Simulation summary

silicon (100)-(2×1) with a single hydrogen on each dimer atom, after adsorbing 5.1 HF per square nanometre (1.18 nm² supercell) was studied in r2SCAN+rVV10 (remark: a rebuilt layer, which a real surface needn't reach; this method missed its lab check on level shifts), where its highest occupied state of the slab relative to the vacuum level equals -5.74 eV and its CBM of the slab vs. vacuum equals -4.11 eV.
Within r2SCAN+rVV10, an inhibitor layer of trimethoxy(propyl)silane (bound by Si(nPr)(OMe)3 + H* → SiC5H13O2* + CH4O) on a-SiO$_{2}$ with an OH site density of 4.1 sites/nm² (in-plane cell area 1.45 nm², areal density of 0.7 molecules/nm²) (remark: one patch of a glass that a learned potential made; the slab has a lower form; this layer may not form) is found to have a slab HOMO energy vs. vacuum of -7.42 eV and a LUMO energy of the slab relative to the vacuum level of -1.93 eV.
Within r2SCAN+rVV10, the etch step (*N)2(*NH)GeF + HF(g) + H2O(g) → (*N)2GeF2···*NH2 + H2O(g) (HF adding across the Ge-N back bond (to *NH), with H2O as the proton's relay; Ge in place of the reacting Si atom) on β-Si$_{3}$N$_{4}$(0001) surface with 6.0 NH$_{2}$ groups and 6.0 NH groups per nm² (cell area 1.50 nm²) is found to have a vacuum-referenced energy of the slab's highest occupied state after reaction and desorption of any volatile product of -4.62 eV, a bottom of the slab's unoccupied states relative to vacuum at the end of the step, with any evolved gas removed of -0.75 eV and a post-reaction outward dipole of the simulation cell minus that of the pre-reaction surface (any gas-phase product excluded) of -0.10 e Å.